Relaxed structures from a DFT study of the etch step (*Ge)2GeI2 + HI(g) → (*Ge)GeI3 + *GeH (HI breaking the Ge-Ge back bond; once the site has reacted with 1 HI) on Ge(111), with one H on each top Ge atom

They can include metastable forms and reference structures, such as a clean host or a free molecule. Learned potentials proposed many of the starting structures, and made any amorphous part.

A slab (Ge54H17I), relaxed in r2SCAN+rVV10 with the first 27 atoms held:
72
Lattice="11.9997 0 0 -5.9999 10.3921 0 0 0 25" pbc="T T F"
H 0 0 6
H 4 0 6
H 8 0 6
H -2 3.464 6
H 2 3.464 6
H 6 3.464 6
H -4 6.928 6
H 0 6.928 6
H 4 6.928 6
Ge 0 0 7.541
Ge 4 0 7.541
Ge 8 0 7.541
Ge -2 3.464 7.541
Ge 2 3.464 7.541
Ge 6 3.464 7.541
Ge -4 6.928 7.541
Ge 0 6.928 7.541
Ge 4 6.928 7.541
Ge 0 2.309 8.358
Ge 4 2.309 8.358
Ge 8 2.309 8.358
Ge -2 5.773 8.358
Ge 2 5.773 8.358
Ge 6 5.773 8.358
Ge -4 9.237 8.358
Ge 0 9.237 8.358
Ge 4 9.237 8.358
Ge 0.002 2.308 10.795
Ge 4.002 2.304 10.793
Ge 8.002 2.308 10.795
Ge -1.998 5.771 10.795
Ge 2.001 5.771 10.794
Ge 6.004 5.771 10.794
Ge -3.994 9.239 10.792
Ge -0.002 9.239 10.793
Ge 4.002 9.238 10.795
Ge 2.003 1.153 11.615
Ge 6.004 1.153 11.614
Ge 10.003 1.153 11.615
Ge 0.004 4.616 11.615
Ge 4.004 4.614 11.604
Ge 8.004 4.616 11.615
Ge -1.996 8.079 11.613
Ge 2.001 8.082 11.605
Ge 6.007 8.082 11.604
Ge 4.006 4.59 14.047
Ge 1.982 8.093 14.048
Ge 6.027 8.092 14.047
Ge 2.004 1.152 14.055
Ge 6.005 1.152 14.054
Ge 10.005 1.151 14.056
Ge 0.006 4.616 14.055
Ge 8.005 4.615 14.056
Ge -1.995 8.079 14.053
Ge 0.006 0.001 14.847
Ge 8.006 0.002 14.845
Ge -1.993 3.46 14.838
Ge 2.002 3.458 14.846
Ge 6.012 3.457 14.846
Ge -3.989 6.921 14.845
Ge 0.001 6.921 14.845
Ge 4.006 6.925 14.759
Ge -1.994 10.388 14.836
H -1.99 3.459 16.379
H 2.01 3.456 16.385
H 6.007 3.453 16.385
H -3.986 6.926 16.384
H 0.004 6.926 16.384
H -5.987 10.387 16.386
H -1.99 10.386 16.377
H 2.003 10.388 16.385
I 4.011 6.921 17.326

A slab (Ge54H18I2), relaxed in r2SCAN+rVV10 with the first 27 atoms held:
74
Lattice="11.9997 0 0 -5.9999 10.3921 0 0 0 25" pbc="T T F"
H 0 0 6
H 4 0 6
H 8 0 6
H -2 3.464 6
H 2 3.464 6
H 6 3.464 6
H -4 6.928 6
H 0 6.928 6
H 4 6.928 6
Ge 0 0 7.541
Ge 4 0 7.541
Ge 8 0 7.541
Ge -2 3.464 7.541
Ge 2 3.464 7.541
Ge 6 3.464 7.541
Ge -4 6.928 7.541
Ge 0 6.928 7.541
Ge 4 6.928 7.541
Ge 0 2.309 8.358
Ge 4 2.309 8.358
Ge 8 2.309 8.358
Ge -2 5.773 8.358
Ge 2 5.773 8.358
Ge 6 5.773 8.358
Ge -4 9.237 8.358
Ge 0 9.237 8.358
Ge 4 9.237 8.358
Ge -0.031 9.255 10.734
Ge 0.009 2.304 10.792
Ge 3.987 2.35 10.813
Ge 8.019 2.308 10.788
Ge -1.99 5.757 10.788
Ge 2.01 5.78 10.805
Ge 6.014 5.765 10.823
Ge -4.041 9.227 10.814
Ge 3.999 9.224 10.805
Ge 5.997 1.157 11.522
Ge -2.003 8.084 11.523
Ge 1.948 8.113 11.532
Ge 10.017 1.142 11.612
Ge 2.006 1.151 11.621
Ge 0.019 4.609 11.611
Ge 8.019 4.607 11.638
Ge 4.016 4.664 11.726
Ge 5.968 8.046 11.726
Ge 6.039 1.085 13.917
Ge -1.92 8.082 13.918
Ge 1.921 8.128 13.942
Ge 2.035 1.133 14.062
Ge 10.042 1.129 14.051
Ge 0.042 4.594 14.05
Ge 8.049 4.59 14.086
Ge 4.078 4.534 14.234
H 3.249 7.363 14.18
Ge 6.112 8.056 14.234
Ge 8.02 -0.001 14.785
Ge 6.099 3.304 14.822
Ge -1.946 3.432 14.847
Ge -3.812 6.92 14.822
Ge 0.011 6.91 14.786
Ge -1.941 10.357 14.773
Ge 0.038 0.005 14.904
Ge 2.013 3.427 14.903
Ge 4.651 6.552 15.616
H 7.912 0.053 16.313
H 6.152 3.048 16.329
H -3.567 7.002 16.33
H -0.088 6.975 16.314
H -1.883 10.325 16.311
H 0.033 0.09 16.441
H -1.936 3.426 16.387
H 1.936 3.388 16.44
I 2.932 7.547 17.268
I 6.123 5.701 17.618

A slab (Ge54H18I2), relaxed in r2SCAN+rVV10 with the first 27 atoms held:
74
Lattice="11.9997 0 0 -5.9999 10.3921 0 0 0 27.5" pbc="T T F"
H 0 0 6
H 4 0 6
H 8 0 6
H -2 3.464 6
H 2 3.464 6
H 6 3.464 6
H -4 6.928 6
H 0 6.928 6
H 4 6.928 6
Ge 0 0 7.541
Ge 4 0 7.541
Ge 8 0 7.541
Ge -2 3.464 7.541
Ge 2 3.464 7.541
Ge 6 3.464 7.541
Ge -4 6.928 7.541
Ge 0 6.928 7.541
Ge 4 6.928 7.541
Ge 0 2.309 8.358
Ge 4 2.309 8.358
Ge 8 2.309 8.358
Ge -2 5.773 8.358
Ge 2 5.773 8.358
Ge 6 5.773 8.358
Ge -4 9.237 8.358
Ge 0 9.237 8.358
Ge 4 9.237 8.358
Ge -0.03 9.255 10.734
Ge 0.01 2.304 10.792
Ge 3.988 2.35 10.814
Ge 8.019 2.308 10.788
Ge -1.989 5.756 10.788
Ge 2.011 5.78 10.805
Ge 6.015 5.765 10.823
Ge -4.04 9.228 10.813
Ge 4 9.224 10.805
Ge 5.997 1.157 11.522
Ge -2.003 8.083 11.522
Ge 1.949 8.112 11.532
Ge 10.017 1.142 11.611
Ge 2.007 1.151 11.622
Ge 0.02 4.609 11.611
Ge 8.02 4.607 11.638
Ge 4.016 4.665 11.725
Ge 5.969 8.045 11.725
Ge 6.04 1.085 13.917
Ge -1.918 8.082 13.918
Ge 1.923 8.129 13.943
Ge 0.044 4.593 14.05
Ge 2.037 1.134 14.062
Ge 10.043 1.13 14.051
Ge 8.05 4.59 14.086
Ge 4.079 4.534 14.234
H 3.251 7.365 14.181
Ge 6.115 8.058 14.233
Ge 8.021 0 14.785
Ge 6.101 3.304 14.822
Ge -1.945 3.433 14.847
Ge -3.81 6.921 14.823
Ge 0.013 6.909 14.786
Ge -1.94 10.357 14.774
Ge 0.04 0.007 14.904
Ge 2.015 3.427 14.904
Ge 4.651 6.555 15.612
H 7.912 0.055 16.314
H 6.155 3.048 16.329
H -3.562 7.002 16.33
H -0.087 6.973 16.314
H -1.88 10.323 16.313
H 0.035 0.092 16.441
H -1.934 3.428 16.387
H 1.936 3.388 16.441
I 2.937 7.552 17.269
I 6.123 5.706 17.616

A slab (Ge54H19I3), relaxed in r2SCAN+rVV10 with the first 27 atoms held:
76
Lattice="11.9997 0 0 -5.9999 10.3921 0 0 0 27.5" pbc="T T F"
H 0 0 6
H 4 0 6
H 8 0 6
H -2 3.464 6
H 2 3.464 6
H 6 3.464 6
H -4 6.928 6
H 0 6.928 6
H 4 6.928 6
Ge 0 0 7.541
Ge 4 0 7.541
Ge 8 0 7.541
Ge -2 3.464 7.541
Ge 2 3.464 7.541
Ge 6 3.464 7.541
Ge -4 6.928 7.541
Ge 0 6.928 7.541
Ge 4 6.928 7.541
Ge 0 2.309 8.358
Ge 4 2.309 8.358
Ge 8 2.309 8.358
Ge -2 5.773 8.358
Ge 2 5.773 8.358
Ge 6 5.773 8.358
Ge -4 9.237 8.358
Ge 0 9.237 8.358
Ge 4 9.237 8.358
Ge -0.036 9.253 10.735
Ge 0.005 2.304 10.793
Ge 3.986 2.345 10.814
Ge 8.014 2.308 10.789
Ge -1.994 5.755 10.789
Ge 2.005 5.775 10.805
Ge 6.01 5.762 10.823
Ge -4.046 9.229 10.812
Ge 3.993 9.223 10.801
Ge 5.994 1.154 11.529
Ge -2.011 8.083 11.522
Ge 1.944 8.108 11.526
Ge 10.012 1.14 11.607
Ge 2.002 1.151 11.623
Ge 0.012 4.607 11.619
Ge 8.014 4.606 11.642
Ge 4.011 4.66 11.724
Ge 5.961 8.045 11.718
Ge 6.035 1.076 13.926
Ge -1.929 8.081 13.916
Ge 1.91 8.122 13.934
Ge 10.033 1.127 14.044
Ge 2.029 1.133 14.064
Ge 0.031 4.591 14.061
Ge 8.044 4.587 14.091
Ge 4.073 4.519 14.23
H 3.236 7.351 14.183
Ge 6.105 8.062 14.224
Ge 6.097 3.299 14.825
Ge -3.825 6.922 14.817
Ge 0 6.911 14.787
Ge -1.95 10.353 14.779
Ge 2.018 10.381 14.787
Ge 0.029 0.008 14.901
Ge -1.955 3.423 14.855
Ge 2.004 3.425 14.91
Ge 4.625 6.556 15.585
H 7.918 0.033 16.317
H 6.144 3.056 16.335
H -3.591 7.029 16.325
H -0.099 6.993 16.311
H -1.896 10.311 16.318
H 0.022 0.089 16.438
H -1.953 3.398 16.392
H 1.932 3.387 16.447
I 2.902 7.495 17.267
I 6.097 5.712 17.641
H 8.668 5.61 18.262
I -1.797 5.615 18.823

A slab (Ge54H19I3), relaxed in r2SCAN+rVV10 with the first 27 atoms held:
76
Lattice="11.9997 0 0 -5.9999 10.3921 0 0 0 27.5" pbc="T T F"
H 0 0 6
H 4 0 6
H 8 0 6
H -2 3.464 6
H 2 3.464 6
H 6 3.464 6
H -4 6.928 6
H 0 6.928 6
H 4 6.928 6
Ge 0 0 7.541
Ge 4 0 7.541
Ge 8 0 7.541
Ge -2 3.464 7.541
Ge 2 3.464 7.541
Ge 6 3.464 7.541
Ge -4 6.928 7.541
Ge 0 6.928 7.541
Ge 4 6.928 7.541
Ge 0 2.309 8.358
Ge 4 2.309 8.358
Ge 8 2.309 8.358
Ge -2 5.773 8.358
Ge 2 5.773 8.358
Ge 6 5.773 8.358
Ge -4 9.237 8.358
Ge 0 9.237 8.358
Ge 4 9.237 8.358
Ge -0.028 9.255 10.735
Ge 0.01 2.303 10.793
Ge 3.99 2.345 10.816
Ge 8.018 2.307 10.789
Ge -1.991 5.757 10.784
Ge 2.012 5.778 10.805
Ge 6.013 5.765 10.823
Ge -4.041 9.231 10.813
Ge 3.999 9.226 10.805
Ge 5.999 1.155 11.534
Ge -2.004 8.083 11.514
Ge 1.951 8.11 11.533
Ge 10.018 1.143 11.614
Ge 2.007 1.152 11.63
Ge 0.016 4.61 11.604
Ge 8.019 4.607 11.633
Ge 4.017 4.66 11.727
Ge 5.968 8.047 11.722
Ge 6.041 1.079 13.934
Ge -1.923 8.087 13.905
Ge 1.915 8.126 13.944
Ge 0.039 4.596 14.038
Ge 2.04 1.138 14.074
Ge 10.042 1.131 14.054
Ge 8.05 4.591 14.078
Ge 4.078 4.518 14.237
H 3.24 7.349 14.187
Ge 6.115 8.066 14.229
Ge 6.108 3.304 14.826
Ge -1.946 3.436 14.844
Ge -3.812 6.922 14.811
Ge 0.001 6.909 14.78
Ge -1.942 10.35 14.783
Ge 2.026 10.386 14.797
Ge 0.04 0.012 14.91
Ge 2.001 3.435 14.909
Ge 4.629 6.561 15.585
H 7.927 0.037 16.326
H 6.185 3.063 16.334
H -3.557 7.009 16.318
H -0.105 6.974 16.308
H -1.882 10.283 16.317
H 0.031 0.089 16.447
H -1.934 3.436 16.384
H 1.901 3.416 16.441
I 2.912 7.486 17.276
I 6.151 5.736 17.612
H 4.683 3.71 18.331
I 3.96 2.299 18.754

A slab (Ge54H19I3), relaxed in r2SCAN+rVV10 with the first 27 atoms held:
76
Lattice="11.9997 0 0 -5.9999 10.3921 0 0 0 27.5" pbc="T T F"
H 0 0 6
H 4 0 6
H 8 0 6
H -2 3.464 6
H 2 3.464 6
H 6 3.464 6
H -4 6.928 6
H 0 6.928 6
H 4 6.928 6
Ge 0 0 7.541
Ge 4 0 7.541
Ge 8 0 7.541
Ge -2 3.464 7.541
Ge 2 3.464 7.541
Ge 6 3.464 7.541
Ge -4 6.928 7.541
Ge 0 6.928 7.541
Ge 4 6.928 7.541
Ge 0 2.309 8.358
Ge 4 2.309 8.358
Ge 8 2.309 8.358
Ge -2 5.773 8.358
Ge 2 5.773 8.358
Ge 6 5.773 8.358
Ge -4 9.237 8.358
Ge 0 9.237 8.358
Ge 4 9.237 8.358
Ge -0.007 2.304 10.79
Ge 8.01 2.303 10.789
Ge 4.003 2.37 10.821
Ge -1.999 5.751 10.793
Ge 2 5.776 10.82
Ge 6.003 5.777 10.82
Ge -3.979 9.23 10.764
Ge -0.014 9.226 10.764
Ge 4.003 9.226 10.798
Ge 2.016 1.15 11.533
Ge 5.99 1.147 11.532
Ge 10.003 1.138 11.621
Ge 0.004 4.606 11.629
Ge 8 4.605 11.629
Ge -1.997 8.062 11.588
Ge 1.978 8.093 11.597
Ge 6.032 8.095 11.595
Ge 4.002 4.699 11.798
Ge 2.01 1.062 13.93
Ge 5.998 1.061 13.929
Ge -1.997 8.03 14.015
Ge 1.896 8.076 14.023
Ge 6.113 8.071 14.02
Ge 10.004 1.109 14.064
Ge 0 4.577 14.073
Ge 8.009 4.573 14.073
Ge 4.006 4.468 14.382
H 4.886 7.249 14.436
H 3.123 7.265 14.451
Ge -3.955 6.886 14.846
Ge -0.036 6.891 14.846
Ge -1.995 10.343 14.771
Ge -5.972 10.362 14.817
Ge 1.98 10.365 14.816
Ge 1.924 3.293 14.857
Ge 6.084 3.291 14.856
Ge 10.006 3.414 14.855
H 4.006 0.003 16.31
H 0.17 0.072 16.341
H 7.843 0.073 16.34
H 1.79 3.043 16.36
H 6.224 3.039 16.359
H 10.008 3.419 16.395
H -3.923 6.945 16.379
H -0.063 6.948 16.379
Ge 4.004 5.83 16.8
I 4.015 8.367 17.301
I 1.99 5.165 18.283
I 6.014 5.153 18.285

A slab (Ge54H19I3), relaxed in r2SCAN+rVV10 with the first 27 atoms held:
76
Lattice="11.9997 0 0 -5.9999 10.3921 0 0 0 27.5" pbc="T T F"
H 0 0 6
H 4 0 6
H 8 0 6
H -2 3.464 6
H 2 3.464 6
H 6 3.464 6
H -4 6.928 6
H 0 6.928 6
H 4 6.928 6
Ge 0 0 7.541
Ge 4 0 7.541
Ge 8 0 7.541
Ge -2 3.464 7.541
Ge 2 3.464 7.541
Ge 6 3.464 7.541
Ge -4 6.928 7.541
Ge 0 6.928 7.541
Ge 4 6.928 7.541
Ge 0 2.309 8.358
Ge 4 2.309 8.358
Ge 8 2.309 8.358
Ge -2 5.773 8.358
Ge 2 5.773 8.358
Ge 6 5.773 8.358
Ge -4 9.237 8.358
Ge 0 9.237 8.358
Ge 4 9.237 8.358
Ge -0.03 9.252 10.735
Ge 0.01 2.303 10.793
Ge 3.984 2.348 10.813
Ge 8.018 2.31 10.784
Ge -1.99 5.758 10.789
Ge 2.009 5.779 10.805
Ge 6.013 5.766 10.823
Ge -4.037 9.228 10.816
Ge 4.001 9.224 10.806
Ge 5.996 1.157 11.513
Ge -2.002 8.083 11.534
Ge 1.951 8.111 11.533
Ge 2.005 1.149 11.63
Ge 10.014 1.144 11.604
Ge 0.018 4.609 11.614
Ge 8.018 4.607 11.633
Ge 4.014 4.663 11.722
Ge 5.972 8.047 11.727
Ge 6.033 1.085 13.904
Ge -1.916 8.084 13.934
Ge 1.918 8.134 13.945
Ge 10.037 1.132 14.039
Ge 2.032 1.127 14.074
Ge 0.04 4.593 14.054
Ge 8.047 4.589 14.078
Ge 4.07 4.528 14.23
H 3.254 7.375 14.189
Ge 6.123 8.064 14.237
Ge 8.014 0.009 14.78
Ge 6.097 3.303 14.811
Ge -1.95 3.431 14.844
Ge -3.81 6.913 14.826
Ge 0.016 6.908 14.797
Ge -1.937 10.362 14.782
Ge 0.024 0.012 14.909
Ge 2.008 3.423 14.909
Ge 4.632 6.565 15.588
H 7.904 0.068 16.307
H 6.149 3.038 16.318
H -3.563 6.968 16.334
H -0.07 6.972 16.326
H -1.849 10.343 16.316
H -0.01 0.108 16.441
H -1.945 3.421 16.384
H 1.936 3.392 16.446
I 2.973 7.592 17.279
I 6.105 5.66 17.614
H 7.12 7.954 18.331
I -4.01 9.281 18.75

A slab (Ge54H19I3), relaxed in r2SCAN+rVV10 with the first 27 atoms held:
76
Lattice="11.9997 0 0 -5.9999 10.3921 0 0 0 27.5" pbc="T T F"
H 0 0 6
H 4 0 6
H 8 0 6
H -2 3.464 6
H 2 3.464 6
H 6 3.464 6
H -4 6.928 6
H 0 6.928 6
H 4 6.928 6
Ge 0 0 7.541
Ge 4 0 7.541
Ge 8 0 7.541
Ge -2 3.464 7.541
Ge 2 3.464 7.541
Ge 6 3.464 7.541
Ge -4 6.928 7.541
Ge 0 6.928 7.541
Ge 4 6.928 7.541
Ge 0 2.309 8.358
Ge 4 2.309 8.358
Ge 8 2.309 8.358
Ge -2 5.773 8.358
Ge 2 5.773 8.358
Ge 6 5.773 8.358
Ge -4 9.237 8.358
Ge 0 9.237 8.358
Ge 4 9.237 8.358
Ge -0.03 9.255 10.734
Ge 0.006 2.302 10.794
Ge 3.987 2.349 10.812
Ge 8.021 2.307 10.79
Ge -1.99 5.757 10.788
Ge 2.011 5.779 10.804
Ge 6.013 5.764 10.822
Ge -4.041 9.228 10.813
Ge 3.999 9.228 10.807
Ge 5.997 1.158 11.523
Ge -2.004 8.084 11.521
Ge 1.949 8.111 11.528
Ge 10.017 1.143 11.629
Ge 2.006 1.152 11.619
Ge 0.019 4.609 11.608
Ge 8.018 4.607 11.636
Ge 4.016 4.663 11.725
Ge 5.967 8.046 11.722
Ge 6.039 1.085 13.918
Ge -1.924 8.085 13.915
Ge 1.917 8.127 13.936
Ge 0.04 4.594 14.045
Ge 2.036 1.135 14.058
Ge 10.041 1.131 14.076
Ge 8.049 4.589 14.082
Ge 4.078 4.527 14.233
H 3.241 7.358 14.188
Ge 6.114 8.061 14.227
Ge 6.104 3.303 14.825
Ge -3.814 6.919 14.819
Ge 0.006 6.91 14.779
Ge -1.942 10.359 14.773
Ge 2.014 10.385 14.79
Ge 0.046 0.005 14.91
Ge -1.946 3.441 14.853
Ge 2.01 3.427 14.903
Ge 4.658 6.548 15.605
H 7.883 0.03 16.316
H 6.158 3.051 16.333
H -3.569 7.003 16.327
H -0.094 6.975 16.307
H -1.885 10.324 16.312
H 0.065 0.073 16.446
H 1.932 3.388 16.44
H -1.934 3.464 16.39
I 2.907 7.511 17.276
I 6.12 5.714 17.619
H 3.746 9.932 18.229
I 9.894 1.052 18.819

A slab (Ge54H19I3), relaxed in r2SCAN+rVV10 with the first 27 atoms held:
76
Lattice="11.9997 0 0 -5.9999 10.3921 0 0 0 27.5" pbc="T T F"
H 0 0 6
H 4 0 6
H 8 0 6
H -2 3.464 6
H 2 3.464 6
H 6 3.464 6
H -4 6.928 6
H 0 6.928 6
H 4 6.928 6
Ge 0 0 7.541
Ge 4 0 7.541
Ge 8 0 7.541
Ge -2 3.464 7.541
Ge 2 3.464 7.541
Ge 6 3.464 7.541
Ge -4 6.928 7.541
Ge 0 6.928 7.541
Ge 4 6.928 7.541
Ge 0 2.309 8.358
Ge 4 2.309 8.358
Ge 8 2.309 8.358
Ge -2 5.773 8.358
Ge 2 5.773 8.358
Ge 6 5.773 8.358
Ge -4 9.237 8.358
Ge 0 9.237 8.358
Ge 4 9.237 8.358
Ge -0.03 9.256 10.734
Ge 0.009 2.305 10.793
Ge 3.988 2.348 10.815
Ge 8.019 2.308 10.789
Ge -1.991 5.756 10.789
Ge 2.01 5.777 10.806
Ge 6.013 5.765 10.824
Ge -4.046 9.23 10.813
Ge 4.003 9.224 10.803
Ge 5.998 1.156 11.528
Ge -2.008 8.085 11.512
Ge 1.951 8.112 11.523
Ge 10.018 1.141 11.61
Ge 2.006 1.152 11.624
Ge 0.018 4.609 11.617
Ge 8.018 4.607 11.64
Ge 4.016 4.662 11.727
Ge 5.968 8.044 11.731
Ge 6.043 1.08 13.925
Ge -1.937 8.089 13.905
Ge 1.93 8.13 13.931
Ge 10.044 1.127 14.047
Ge 2.034 1.137 14.066
Ge 0.038 4.587 14.059
Ge 8.048 4.587 14.087
Ge 4.08 4.53 14.235
H 3.243 7.346 14.178
Ge 6.107 8.054 14.244
Ge 0.005 6.92 14.744
Ge 6.1 3.301 14.826
Ge -3.814 6.916 14.827
Ge -1.943 10.358 14.775
Ge 2.027 10.386 14.789
Ge 0.038 0.005 14.908
Ge -1.952 3.425 14.852
Ge 2.014 3.43 14.914
Ge 4.649 6.541 15.627
H 7.929 0.031 16.318
H 6.151 3.055 16.335
H -3.544 7 16.331
H -0.096 7.025 16.278
H -1.886 10.311 16.313
H 0.028 0.096 16.444
H -1.947 3.409 16.389
H 1.937 3.391 16.45
I 2.884 7.466 17.272
I 6.138 5.718 17.62
H -0.502 6.032 17.66
I -1.006 5.262 19

A slab (Ge54H19I3), relaxed in r2SCAN+rVV10 with the first 27 atoms held:
76
Lattice="11.9997 0 0 -5.9999 10.3921 0 0 0 27.5" pbc="T T F"
H 0 0 6
H 4 0 6
H 8 0 6
H -2 3.464 6
H 2 3.464 6
H 6 3.464 6
H -4 6.928 6
H 0 6.928 6
H 4 6.928 6
Ge 0 0 7.541
Ge 4 0 7.541
Ge 8 0 7.541
Ge -2 3.464 7.541
Ge 2 3.464 7.541
Ge 6 3.464 7.541
Ge -4 6.928 7.541
Ge 0 6.928 7.541
Ge 4 6.928 7.541
Ge 0 2.309 8.358
Ge 4 2.309 8.358
Ge 8 2.309 8.358
Ge -2 5.773 8.358
Ge 2 5.773 8.358
Ge 6 5.773 8.358
Ge -4 9.237 8.358
Ge 0 9.237 8.358
Ge 4 9.237 8.358
Ge -0.031 9.255 10.734
Ge 0.009 2.304 10.794
Ge 8.019 2.309 10.788
Ge 3.989 2.351 10.813
Ge -1.988 5.756 10.789
Ge 2.01 5.78 10.805
Ge 6.015 5.765 10.82
Ge -4.039 9.228 10.815
Ge 3.998 9.225 10.806
Ge 5.997 1.157 11.521
Ge -2.002 8.083 11.525
Ge 1.948 8.112 11.532
Ge 10.017 1.143 11.614
Ge 2.008 1.151 11.622
Ge 0.02 4.609 11.616
Ge 8.02 4.608 11.635
Ge 4.018 4.666 11.722
Ge 5.969 8.046 11.722
Ge 6.04 1.086 13.915
Ge -1.914 8.082 13.921
Ge 1.923 8.126 13.942
Ge 2.042 1.139 14.063
Ge 10.037 1.134 14.055
Ge 0.045 4.591 14.056
Ge 8.049 4.59 14.081
Ge 4.082 4.535 14.228
H 3.254 7.367 14.177
Ge 6.116 8.048 14.23
Ge 6.101 3.305 14.819
Ge -3.806 6.919 14.821
Ge 0.015 6.907 14.792
Ge -1.938 10.357 14.776
Ge 2.017 10.389 14.786
Ge 0.04 0.001 14.884
Ge -1.948 3.437 14.851
Ge 2.021 3.432 14.907
Ge 4.654 6.548 15.617
H 7.904 0.049 16.313
H 6.154 3.049 16.326
H -3.566 7 16.33
H -0.082 6.972 16.321
H -1.877 10.326 16.315
H 0.039 0.074 16.428
H -1.951 3.435 16.389
H 1.961 3.397 16.442
I 2.94 7.555 17.266
I 6.123 5.7 17.618
H 0.037 1.51 17.775
I 0.009 2.552 19.016
